{"compound": "P63/mmc WB2(0001) on 4H SiC(0001)A", "method": "r2SCAN+rVV10", "remark": "this method failed a lab check: work of separation", "work of separation [J/m²]": 5.64}
{"compound": "I4/mmm OsAl2(001) on Fm-3m SrSe(100)", "method": "r2SCAN+rVV10", "work of separation [J/m²]": 0.801, "shortest distance across [Å]": 2.77, "interface dipole [eV]": 1.33}
{"compound": "I4/mmm In(001)/Pnma BaBr2(100)", "method": "r2SCAN+rVV10 with HSE06 band edges", "remark": "this method failed a lab check: a barrier's change between two metals on one substrate", "electron barrier [eV]": 1.81, "hole barrier [eV]": 3.39}
{"compound": "2D heterostructure WSSe/WSeS", "method": "r2SCAN+rVV10 with HSE06 band edges", "remark": "this method failed a lab check: barrier for holes", "hole barrier from the lower sheet into the upper [eV]": -0.659}
{"compound": "Rh2CoFe4Mn", "space_group": "P4/mmm, No. 123", "method": "r2SCAN", "bulk modulus [GPa]": 190}
{"compound": "R-3m NaRhO2(10-14) covered by Fm-3m Au(100)", "method": "r2SCAN+rVV10", "shortest distance across [Å]": 2.36, "interface dipole [eV]": 1.31}
{"compound": "Zn2CuPS", "space_group": "P42/nmc, No. 137", "method": "r2SCAN", "volume [Å³/atom]": 17.4}
{"compound": "Im-3m Mo(110) on Fm-3m CaF2(111), fit 3", "method": "r2SCAN+rVV10", "remark": "this method failed a lab check: work of separation", "work of separation [J/m²]": 0.549}
{"compound": "In0.125Ga0.875As0.1875Sb0.8125/In0.25Al0.1875Ga0.5625As0.125Sb0.875 heterojunction (substrate: GaSb(001))", "method": "HSE06 + spin-orbit coupling", "electron barrier from the first layer into the second [eV]": 0.266, "hole barrier from the first layer into the second [eV]": 0.0277, "calculated first layer's gap [eV]": 0.355, "calculated second layer's gap [eV]": 0.649}
{"compound": "Pnma CsPbBr3(010) covered by Fm-3m Li2S(110)", "method": "r2SCAN+rVV10", "work of separation [J/m²]": 0.603, "shortest distance across [Å]": 2.48, "interface dipole [eV]": -0.513}
{"compound": "P63/mmc WSe2(0001) on P63/mmc InGaO3(0001)", "method": "r2SCAN+rVV10 with HSE06 band edges", "valence offset (film less substrate) [eV]": 2.67, "conduction offset (film less substrate) [eV]": 0.786}
{"compound": "single-layer WSSe (S side down) supported on RuO2(110)", "method": "r2SCAN+rVV10", "unrelaxed work of separation [J/m²]": 0.401, "spacing [Å]": 2.37, "work function of the contact [eV]": 5.46, "change of vacuum level on adding the sheet [eV]": -0.750}
{"compound": "Ge/Si0.78125Ge0.21875 heterojunction (substrate: Si0.25Ge0.75(001))", "method": "HSE06 + spin-orbit coupling", "electron barrier from the first layer into the second [eV]": -0.549, "hole barrier from the first layer into the second [eV]": 0.550, "calculated first layer's gap [eV]": 0.704, "calculated second layer's gap [eV]": 0.705}
{"compound": "R-3 Zn2SiO4(21-31) covered by I4/mmm K2MgH4(001)", "method": "r2SCAN+rVV10", "work of separation [J/m²]": 1.19, "shortest distance across [Å]": 1.59, "interface dipole [eV]": -3.22}
{"compound": "Pnma Cr3C(011) on P63mc AlN(11-20), fit 2", "method": "r2SCAN+rVV10 with HSE06 band edges", "remark": "this method failed a lab check: a barrier's change between two metals on one substrate", "electron barrier [eV]": 2.50, "hole barrier [eV]": 3.14}
{"compound": "P42/mnm MgF2(101) on Cmc21 Gd3GaO6(110)", "method": "r2SCAN+rVV10", "work of separation [J/m²]": 0.741, "shortest distance across [Å]": 2.02, "interface dipole [eV]": 0.781}
{"compound": "F-43m AlSb(110)/Pnma SnS(100) heterojunction", "method": "r2SCAN+rVV10 with HSE06 band edges", "valence offset (film less substrate) [eV]": 0.933, "conduction offset (film less substrate) [eV]": 1.26}
{"compound": "Nb2CS MAX phase", "space_group": "P63/mmc", "system": "partner: Al(001)", "method": "r2SCAN", "work of adhesion to Al(001) by r2SCAN [J/m²]": 0.80, "wetting ratio with Al(001) by r2SCAN": 0.37, "energy of the interface with Al(001) by r2SCAN [J/m²]": 1.28}
{"compound": "I4/mmm Sr4As2O(001) covered by Pnma ScAlO3(100)", "method": "r2SCAN+rVV10", "work of separation [J/m²]": 1.25, "shortest distance across [Å]": 2.38, "interface dipole [eV]": 0.793}
{"compound": "Pnma YAlO3(001) on Pnma ScAlO3(001), fit 2", "method": "r2SCAN+rVV10 with HSE06 band edges", "valence offset (film less substrate) [eV]": -0.424, "conduction offset (film less substrate) [eV]": 0.396}
{"compound": "a-HfO2 with an AlRh overlayer", "method": "r2SCAN", "remark": "a learned potential made the glass; this method failed a lab check: effective work function on HfO₂", "effective work function [eV]": 3.99}
{"compound": "Fm-3m CaO(100) on P212121 Rb2S5(001)", "method": "r2SCAN+rVV10", "work of separation [J/m²]": 0.355, "shortest distance across [Å]": 2.95, "interface dipole [eV]": -0.161}
{"compound": "Co2CaO4", "space_group": "P21/m, No. 11", "method": "r2SCAN", "volume [Å³/atom]": 10.6}
{"compound": "I4/mmm Ca4P2O(001) covered by Fm-3m SrO(100)", "method": "r2SCAN+rVV10", "work of separation [J/m²]": 0.696, "shortest distance across [Å]": 2.34, "interface dipole [eV]": -1.61}